Calculated properties

| Formula | Space group | Case | Method | Remark | Result |
|---|---|---|---|---|---|
| InSnSb | P3m1, no. 156 | In-site Zn, 1 out of 9 | r2SCAN | doubtful | ΔE_sub 0.45 eV |
| ordered PbSnSe₀.₅Te₁.₅ | R-3m, no. 166 | - | PBEsol | - | formation enthalpy -0.36 eV atom⁻¹ |
| Sc3Au2Cu | P4/mmm | (110) surface, 11.7 Å film | r2SCAN | - | vacuum work function 3.70 eV |
| K₂SCl₄Br₂ | I4/m, no. 87 | (1 0 1) surface plane, 5.7 Å thick film | PBEsol+D3(BJ) | - | E_vac − E_CBM 4.15 eV |
| Nb₂Mo₂C₃ | C2/m, no. 12 | Nb-site Ti, 1 out of 8 | HSE06 | - | ΔE_sub -0.87 eV |
| TiPtPdAu | I-4m2, no. 119 | (1 0 0) surface plane, 3.9 Å thick film | r2SCAN | - | vacuum work function 5.11 eV |
| Co₂Ag₃Al₂ | P-1, no. 2 | - | PBEsol | - | computed bandgap energy 0.00 eV |
| CaC2-type YC₂ | - | C-site Br, 1 out of 16 | r2SCAN | - | density of electronic states g(E) within roughly 0.4 eV on either side of the Fermi level 0.243 states/eV per atom |
| HfSe₃ | P2₁/m, no. 11 | Se-site W (site 1 of 3), 1 out of 24 | rVV10 | doubtful | ΔE_sub 1.70 eV |
| NaGeSbO₅ | C2/c, no. 15 | Ge-site Ga, 1 out of 6 | optB88-vdW | - | total spin moment per cell 0.997 μ_B; maximum site-projected spin moment 0.207 μ_B |
| Ga₆Ge₅ | R-3c, no. 167 | neutral Ge-on-Ga antisite defect, 44-site supercell | r2SCAN | - | computed electronic gap between occupied and empty levels 0.000 eV |
| LaYRhCu | F-43m | (110) surface, 9.9 Å film | r2SCAN | - | mean nearest-neighbour (NN) spacing 2.773 Å; slab thickness between the outermost nuclei 8.086 Å; closest atom–atom distance 2.656 Å |
| Ta3Nb3Co4Cu2 | I4/mmm | - | HSE06 | doubtful: the cells may differ in a second way, such as a distortion that only some of them made, so their differences needn't come from the stated change | density of electronic states g(E) within roughly 0.4 eV on either side of the Fermi level 0.609 states/eV per atom; E_mix (ref. Ta₃Co₂Cu and Nb₃Co₂Cu, both P4/mmm) -12.26 meV per atom |
| BaLaTe₂ | R-3m, no. 166 | (11-20) surface plane, 11.6 Å thick film | optB86b-vdW | - | vacuum work function 2.71 eV |
| Au₂Ag₃ | - | (0001) film, ~12 Å thick ({111} of the parent cubic lattice), outermost Ag replaced by Pd | LDA+SOC | - | density of electronic states g(E) within roughly 0.2 eV on either side of the Fermi level 0.596 states/eV per atom |
| PdGa₃ | Cmcm, no. 63 | - | r2SCAN+SOC | - | density of electronic states g(E) within roughly 0.2 eV on either side of the Fermi level 0.221 states/eV per atom |
| Pd₅Sn | - | (110) film, ~9 Å thick ({111} of the parent cubic lattice) | HSEsol | - | density of electronic states g(E) within roughly 0.2 eV on either side of the Fermi level 0.395 states/eV per atom |
| Cu₂SnBr₆ | R-3, no. 148 | sheet, 3L | HSE06+D3 | - | cleavage energy Ecl 0.19 J m-2 |
| brownmillerite Ca₂Al₂O₅ | - | Al-site Ge (4-fold site), 1 out of 8 | r2SCAN+D3(BJ)-ATM | - | ΔE_sub 5.39 eV |
| Ta₅MoN₆ | P31m, no. 157 | - | SOGGA | - | density of electronic states g(E) within roughly 0.4 eV on either side of the Fermi level 0.329 states/eV per atom |
| SrCuAs | P-6m2, no. 187 | (11-20) surface plane, 4.2 Å thick film | PBEsol | - | IP 3.12 eV |
| ordered Ga₀.₅Al₀.₅As | P3m1, no. 156 | neutral Al vacancy (site 3 of 3), 36 atoms per supercell, pure elements as reference | r2SCAN | doubtful | formation energy 4.44 eV |
| V7WMo4Pd4 | I4mm | - | PET-MAD-S 1.6 (machine-learned potential) | - | transverse acoustic velocity vT in polycrystalline form 2.762 km/s; elastic Debye temperature θD 377.3 K |
| LiCaSb | Pnma | neutral Sb interstitial, 24-atom cell, from the pure elements | r2SCAN | doubtful | formation energy 3.19 eV |
| MgIrZn₂O₆ | R3, no. 146 | neutral Zn-on-Ir antisite defect, 40-site supercell | HISS+SOC | - | density of electronic states g(E) within roughly 0.4 eV on either side of the Fermi level 0.193 states/eV per atom |
| FeAs4 | C2/m | (001) surface, 13.9 Å film | optPBE-vdW | - | surface formation energy 1.18 J m-2 |
| YbPtGe | Pnma, no. 62 | (0 1 0) surface plane, 8.7 Å thick film | SCAN+rVV10 | - | vacuum work function 4.01 eV |
| BaIr2Ga3 | Cmcm | Al substituting for Ga (6-fold site), 1 in 12 | PBEsol | - | density of electronic states g(E) within roughly 0.4 eV on either side of the Fermi level 0.438 states/eV per atom |
| Zn₃In₂Ge₃N₈ | Pm, no. 6 | neutral N vacancy (site 6 of 8), 32 atoms per supercell, pure elements as reference | r2SCAN | - | formation energy 1.92 eV |
| LiCaAs | Pnma, no. 62 | (0 0 1) surface plane, 7.8 Å thick film | HISS | - | computed smallest direct gap 1.408 eV |
| SnB₂TiO₆ | R-3, no. 148 | - | HSE06 | - | computed largest energy gap near the Fermi level 3.348 eV; computed electronic gap between occupied and empty levels 3.348 eV |
| Ti₂PtGe₂ | P4/mbm, no. 127 | - | HSE12s | - | cell volume per atom 15.5 Å³ per atom |